First-principles data

At the DFT-PBEsol level, In2GaN3 (Imm2) shows a Debye temperature from elastic wave velocities of 430.9 K.
According to DFT-PBEsol, KNaF2 (R-3m) (+4.5% shear strain between [11-20] and [0001]) has a calculated E_g^dir of 6.040 eV.
According to DFT-PBE, Li2TaNbO6 (R-3) (ε_biax = +1% in the (0001) plane) has a strain perpendicular to the (0001) plane of -0.694 %.
According to DFT-PBEsol, ZrVW (Imma) (ε_biax = -1.5% in the (001) plane) has an atomic volume of 17 Å^3/atom.
At the DFT (r2SCAN) level, InGa2P2As (P3m1) shows a minimum optical phonon frequency ω_min at the Γ point (imaginary modes negative) of 50.64 cm^-1.
According to WC, Cr2O3 (R-3c) (+2% biaxial strain in the (10-10) plane) has a total magnetic moment per atom of 0.0 μB per atom.
At the DFT-PBEsol level, Zn4S3Se (P3m1) shows a cell parameter a of 3.835 Å, a unit cell dimension c of 12.57 Å, a theoretical density of 4.530 g cm⁻³ and a ⟨d_NN⟩ of 2.332 Å.
According to DFT (r2SCAN), Ba4Y2ScGaSe10 (Cm) (remark: doubtful) has an electron effective mass m* of 0.50 m₀.